Computed values

At the r2SCAN on r2SCAN+rVV10 geometries level, a surface Ni atom (bonded to 5 Si, and to Si of the adsorbate; 1.4 Å below the adsorbate-free surface's top heavy atom) beside reacted SiH2 (split into SiH (on Ni and Si) and H (on Ni)) on bare NiSi(010), in the setting Pnma, whose b is the shortest axis (coverage 0.89 per nm²) (remark: the thin slab distorts; the surface is metastable, as it has a lower form; other products may be lower) shows a net Bader charge of the nickel atom in the ground state of -0.50 e and a Bader charge on Ni in the core-hole state, including the charge of the hole of -0.11 e. At the r2SCAN on r2SCAN+rVV10 geometries level, a surface Ni atom (bonded to 6 Al and 4 Ni, and to Ti of the adsorbate; 0.1 Å below the adsorbate-free surface's top heavy atom) beside intact adsorbed TiI4 on clean NiAl(110) surface (coverage = 1.08/nm2) (remark: at best metastable, as a reacted form is lower) shows a net Bader charge of the nickel atom in the ground state of -2.08 e and a Bader charge on Ni in the core-hole state, including the charge of the hole of -1.36 e.